Calculated properties

HISS run on a regular Si-Si bond with added N near the interface of SiO2 on Si0.75Ge0.25(001) strained to Si, 1.6 Å into the Si0.75Ge0.25 from interface 1 (remark: one site in one model; the defect moves or rebonds away from this site; its rebonding leaves an atom further out short of a bond; the same calculation in HSE06 missed its lab check) finished: trap energy ET − EV for the +1/-1 transition, with respect to the Si₀.₇₅Ge₀.₂₅ valence band = 0.97 eV